{"compound": "47.1In2O3·45.6ZnO·7.4WO3 glass", "method": "r²SCAN+rVV10", "remark": "a learned potential made the glass", "density [g/cm³]": 6.661, "Young's modulus [GPa]": 101.507, "mean coordination of the cations": 5.143, "mean bond length [Å]": 2.101, "formation energy [eV/atom]": -1.759}